Simulation summary

Within DFT-PBEsol, rhombohedral ordered Al0.5In1.5S3 in R3 is found to have an enthalpy of formation of -0.71 eV/atom.

Within DFT-r2SCAN, orthorhombic GeSi2O6 in C222 is found to have an atomic volume of 14.5 Å³/atom.

orthorhombic NiSn4 in Ccce was studied in DFT-PBEsol, where its enthalpy of formation equals -0.16 eV/atom.

trigonal ordered Ta0.5Nb0.5N in P-3m1 was studied in DFT-PBE, where its atomic volume equals 10.9 Å³/atom.

rhombohedral Ru2Pt in R32 was studied in DFT-r2SCAN, where its electronic density of states near the Fermi level (within about 0.4 eV) equals 1.115 states/eV per atom.

the (11-20) trigonal InBPAs surface in P3m1 (7.4 Å film) was studied in DFT-PBEsol, where its calculated E_g^dir equals 1.056 eV.

Within DFT-PBE, the (11-20) surface of O3-NaCoO2 in R-3m (5.9 Å film) is found to have a vacuum work function of 3.39 eV.

the (11-20) trigonal Mg2ZnO3 surface in P-3m1 (6.0 Å film) was studied in DFT-PBEsol, where its mean NN distance equals 1.997 Å, its geometric slab thickness excluding atomic radii equals 4.446 Å and its separation of the closest pair of atoms equals 1.975 Å.

2H-CuInO2 in P63/mmc was studied in PBEsol+D3, where its calculated electronic band gap equals 0.16 eV.

orthorhombic TbAl4 in Imma was studied in DFT-r2SCAN, where its highest spin moment of any atom equals 6.053 μ_B.

Within PET-OMat-S (machine-learned potential), monoclinic NiAg2Cu3 in C2/m is found to have a bulk modulus B of 128 GPa.

A neutral N-on-P antisite (site 1 of 2) in Al6P5N in P31m (36-atom cell, from the pure elements) was studied in DFT-PBE, where its formation energy E_f equals -0.39 eV.